First-principles data

rhombohedral BTO (space group R3m, #160), zinc substitutional on barium, optimal growth conditions for doping, Zn at -2.18 eV and Ba at -5.79 eV on a chemical-potential scale where the pure elements are 0 / r2SCAN with HSE06 band edges (remark: not converged with the cell's size; not checked against measurements) / formation energy with Fermi level at valence band top (charge -2): 9.91 eV
otherwise clean Si(001)-2×1, with its top layer of Ge, reaction SiHCl* → SiCl* + H* (decomposition of an adsorbed fragment; the group's H moves to a surface Ge atom that is two bonds from its site) bridging the two atoms of one dimer (Ge and Ge), 2.36 nm² cell / transition-state theory on RPBE//r2SCAN+rVV10 (remark: r2SCAN+rVV10 missed its lab check on barriers) / log10 of the rate constant of crossing the barrier in s⁻¹ (400 °C): 5.8 / log10 of the rate constant of crossing the barrier in s⁻¹ (600 °C): 7.5 / log10 of the rate constant of crossing the barrier in s⁻¹ (800 °C): 8.6 / log10 of the rate constant of crossing the barrier in s⁻¹ (1000 °C): 9.3
SiH<sub>3</sub>–Cl bond-breaking step SiH<sub>3</sub>Cl* → SiH<sub>3</sub>* + Cl* on Si-terminated TaSi<sub>2</sub>(10-12) with 3.9 N(CH<sub>3</sub>)<sub>2</sub> nm⁻² preadsorbed, surface cell area 1.53 nm² / rev-vdW-DF2 (remark: this method missed its lab check on clean surfaces' barriers; the layer rearranges into a higher form than its reference, and a lower one may exist; it binds differently on the clean surface) / energy of the transition state less that on the clean surface, both relative to the gas: 1.35 eV
hydroxylated monoclinic HfO<sub>2</sub>(001) surface (7.6 bridging OH/nm²), surface O atom (bonded to H and 2 Hf, and to Sn of the adsorbate; 0.3 Å above the adsorbate-free surface's top heavy atom) beside reacted Sn(NMe2)4 (turned into C8H25N4Sn (with H from the slab, on Hf and O)), 0.95 nm⁻² coverage / r2SCAN on r2SCAN+rVV10 geometries (remark: other products may be lower) / Bader charge of O (ground state): -1.34 e / Bader charge of O (with the core hole, counting its charge): -0.85 e